{"compound": "H interstitial defect in the vicinity of the orthorhombic HfO₂(100)/a-SiO₂ interface", "system": "4.0 Å on the HfO₂ (orthorhombic) side of interface 2, bonded to 1 oxygen at charge +1 but to 3 hafnium at charge -2", "method": "hybrid DFT (HSE06)", "remark": "one site in one model; the H stays a proton, with its electrons on the stack's own atoms", "spin-only total magnetic moment of the supercell, charge state 0 [μB]": 1, "d_min of the H atom (bond to O, q = 0) [Å]": 0.968, "IAO partial charge on H (charge state 0) [e]": 0.35, "largest local magnetic moment by Hirshfeld analysis, on Hf, charge state 0 [μB]": 0.33}